Calculated properties

PBEsol+DMFT predicts that the point defect Ti_Fe in epsilon-FeSi (6.25% Ti) has a long-time d-shell moment in the paramagnet (maximum over sites) of 0.495 Bohr magnetons and a largest instantaneous d-shell moment m_inst of 1.685 Bohr magnetons.
PBEsol+DMFT predicts that SnCoNa2O4 in P2/m has a long-time d-shell moment in the paramagnet (maximum over sites) of 2.881 Bohr magnetons and a largest instantaneous d-shell moment m_inst of 2.903 Bohr magnetons.